Simulation summary

| formula | case | method | remark | outward normal displacement of N at t = 4.35 fs [Å] | outward normal displacement of N at t = 9.57 fs [Å] | outward normal displacement of N at t = 17.35 fs [Å] | outward normal displacement of N at t = 27.85 fs [Å] | outward normal displacement of N at t = 41.35 fs [Å] | outward normal displacement of N at t = 57.85 fs [Å] |
|---|---|---|---|---|---|---|---|---|---|
| NH$_{2}$- and NH-terminated a-Si$_{3}$N$_{4}$ (rearranged structure) | recoil ejection of N from the surface, single trajectory, N bonded to 3 Si atoms of the slab and 2.80 Å lower than the highest atom, given 11.79 eV of kinetic energy along the outward normal, 1.16 nm² supercell, T = 0 K | r2SCAN molecular dynamics | a learned potential made the glass | 0.54 | 1.06 | 1.57 | 2.03 | 2.51 | 3.03 |